First-principles data

Task: estimate the r²SCAN result for an O atom (bonded to 2 In and 2 Zn; 3.71 Å from the defect) at an O vacancy holding one H (charge -1; as H on metal; the missing O was bonded to 1 In, 1 Ga and 1 Zn; nearest metals Zn at 1.6 Å, In at 2.0 Å, Ga at 2.5 Å, Zn at 3.1 Å and Zn at 3.5 Å) in a-InGaZnO4 (cooling rate 270 K/ps) (remark: not checked against measurements; a learned potential made the glass; it may ionize in a larger cell; metals trap two of the electrons, and in HSE06 such forms are almost never as stable as charge +1; includes a lasting rearrangement of the glass; without the cell's charged background, about 0.2 eV higher per unit of positive charge; with the core hole its sign may differ).
Answer: initial-state ΔBE(O 1s) vs. the O mean in the defect-free film 0.51 eV and defect-induced initial-state shift in the O 1s binding energy of the same atom 0.00 eV